First-principles data

Ba$_{2}$PtCu$_{3}$Sb$_{4}$ (space group P$\bar{4}$m2, No. 115) by r2SCAN → optical absorption per unit volume of a small spherical particle in water between 400 and 700 nm 17 μm²/μm³, optical absorption per unit volume of a small spherical particle in water between 700 and 1350 nm 10 μm²/μm³